Simulation summary

We ran r2SCAN+rVV10 on a ferroelectric Pca2_1 Hf0.5Zr0.5O2(001) film sandwiched between W(110) electrodes under short-circuit conditions (8 cation planes thick, ordered alloy, bcc W strained to fit the film, abrupt single-domain model, polarization counted from cubic fluorite, polarized from bottom to top, one added O atom between cation planes 6 and 7 from the bottom, one per 79 Å², neutral cell, planes counted from the interface the polarization points away from) (remark: not checked against measurements; the added atom left the layer that it was put in) and found that its defect-induced band-edge shift in cation plane 1 (referenced to EF) is 0.06 eV, its defect-induced band-edge shift in cation plane 2 (referenced to EF) is 0.15 eV, its defect-induced band-edge shift in cation plane 3 (referenced to EF) is 0.23 eV, its defect-induced band-edge shift in cation plane 4 (referenced to EF) is 0.30 eV, its defect-induced band-edge shift in cation plane 5 (referenced to EF) is 0.33 eV and its defect-induced band-edge shift in cation plane 6 (referenced to EF) is 0.32 eV.

When the Pt(111)/Pca2_1-Hf0.5Zr0.5O2(111)/Pt(111) junction in short circuit (6 cation planes thick, ordered alloy, fcc Pt strained to fit the film, abrupt single-domain model, polarization counted from cubic fluorite, polarized from bottom to top, with one O vacancy just above cation plane 5 from the bottom (by its place in the cubic fluorite), on a site that is fourfold in the bulk, one per 45 Å², neutral cell, planes counted from the interface that the polarization points away from) is calculated with r2SCAN+rVV10 (remark: not checked against measurements; an electrode reconstructed), the defect-induced band-edge shift in cation plane 1 (referenced to EF) is -0.25 eV, the defect-induced band-edge shift in cation plane 2 (referenced to EF) is -0.44 eV, the defect-induced band-edge shift in cation plane 3 (referenced to EF) is -0.68 eV, the defect-induced band-edge shift in cation plane 4 (referenced to EF) is -0.94 eV, the defect-induced band-edge shift in cation plane 5 (referenced to EF) is -0.85 eV and the defect-induced band-edge shift in cation plane 6 (referenced to EF) is -0.44 eV.